Calculated properties

| Crystal | Symmetry | Case | Method | Remark | Result |
|---|---|---|---|---|---|
| HfTi2Cr2N5 | R3m | molybdenum dopant on a titanium site (Mo(Ti)) (site 1 of 2), substituted fraction x = 1/8 | PBEsol | - | density of states N(E) averaged over approximately EF ± 0.4 eV 0.464 states/eV per atom; spin polarization near EF 19.38 %; total spin magnetic moment of the cell 18.91 μB; maximum atom-resolved spin moment 2.192 μB |
| Ba2YMoO6 | Fm-3m | - | vdW-DF2 | - | density of states N(E) averaged over approximately EF ± 0.4 eV 0.404 states/eV per atom |
| Ti3GeN2 | P63/mmc | - | r²SCAN | - | density of states N(E) averaged over approximately EF ± 0.4 eV 0.437 states/eV per atom |
| Au6In | R-3 | - | r²SCAN | - | density of states N(E) averaged over approximately EF ± 0.4 eV 0.292 states/eV per atom |
| CaLa3Se4 | Cmmm | - | optPBE-vdW | - | density of states N(E) averaged over approximately EF ± 0.4 eV 0.578 states/eV per atom |
| Pd18Tl2In25 | R3m | widely separated impurity pair | PBEsol | - | density of states N(E) averaged over approximately EF ± 0.4 eV 0.275 states/eV per atom; binding energy Eb of the defect pair (negative for attraction) 0.007 eV |
| Ti3RuCu2 | P4/mmm | - | HSE12 | - | density of states N(E) averaged over approximately EF ± 0.4 eV 0.424 states/eV per atom; spin polarization near EF -21.11 %; maximum atom-resolved spin moment 1.113 μB |
| TiMn2 | Fd-3m | - | PBEsol | - | density of states N(E) averaged over approximately EF ± 0.4 eV 1.283 states/eV per atom; spin polarization near EF 12.01 %; maximum atom-resolved spin moment 0.505 μB |
| Zr5S8 | C2/m | neutral zirconium vacancy defect (v(Zr)) (site 2 of 3), 26 atoms per supercell | r²SCAN | - | density of states N(E) averaged over approximately EF ± 0.4 eV 0.308 states/eV per atom |
| Ni5GaSe8 | I-4m2 | neutral nickel vacancy defect (v(Ni)) (6-fold site), 28 atoms per supercell | r²SCAN | - | density of states N(E) averaged over approximately EF ± 0.4 eV 0.622 states/eV per atom |
| Sr3Ag2Zn2P4 | P-3m1 | - | HSE06 | - | density of states N(E) averaged over approximately EF ± 0.4 eV 0.024 states/eV per atom |
| TaNiSi | Pnma | - | WC | - | density of states N(E) averaged over approximately EF ± 0.4 eV 0.566 states/eV per atom |
| ordered Zr0.5Ti0.5Au3 | C2/m | hafnium dopant on a zirconium site (Hf(Zr)), substituted fraction x = 1/4 | HSE06 | - | density of states N(E) averaged over approximately EF ± 0.4 eV 0.484 states/eV per atom |
| MgRh2Si | P4/mmm | indium dopant on a magnesium site (In(Mg)), substituted fraction x = 1/8 | PBEsol | - | density of states N(E) averaged over approximately EF ± 0.4 eV 0.310 states/eV per atom |
| Cu6BiO8 | Fm-3m | neutral bismuth self-interstitial (Bi(i)), 30 atoms per supercell | LDA | - | density of states N(E) averaged over approximately EF ± 0.4 eV 0.661 states/eV per atom |
| K2AgCuF6 | I4/mmm | neutral F vacancy, 30-atom cell | PBEsol | - | density of states N(E) averaged over approximately EF ± 0.4 eV 0.310 states/eV per atom |
| orthorhombic chromium monoboride | - | - | r²SCAN | - | density of states N(E) averaged over approximately EF ± 0.4 eV 0.632 states/eV per atom |
| Ba2Ga7Sn | P-4m2 | - | HSE06 | doubtful | density of states N(E) averaged over approximately EF ± 0.4 eV 0.256 states/eV per atom |
| Ti5V7 | P-3m1 | - | HSE06 | - | density of states N(E) averaged over approximately EF ± 0.4 eV 1.382 states/eV per atom |
| Sr2Pt3Sn | R-3m | lanthanum dopant on a strontium site (La(Sr)), substituted fraction x = 1/8 | mTASK | - | density of states N(E) averaged over approximately EF ± 0.4 eV 0.406 states/eV per atom |
| 1T-TaS2 | P-3m1 | O substituting for S, 12.5% O | HSEsol+SOC | - | density of states N(E) averaged over approximately EF ± 0.4 eV 0.356 states/eV per atom |
| TaNb3Co8 | P3m1 | neutral Co-on-Nb antisite (next to 12 Co and 4 Nb), 36-atom cell | PBEsol | - | density of states N(E) averaged over approximately EF ± 0.4 eV 1.401 states/eV per atom; spin polarization near EF -11.73 %; total spin magnetic moment of the cell 12.36 μB; maximum atom-resolved spin moment 1.076 μB |
| InGa4P2Sb3 | R3m | neutral Ga vacancy (site 1 of 4), 30-atom cell | r²SCAN | - | density of states N(E) averaged over approximately EF ± 0.4 eV 0.248 states/eV per atom |
| L11 PdAg | - | neutral silver on the palladium site (Ag(Pd)), 32 atoms per supercell | HISS | - | density of states N(E) averaged over approximately EF ± 0.4 eV 0.254 states/eV per atom |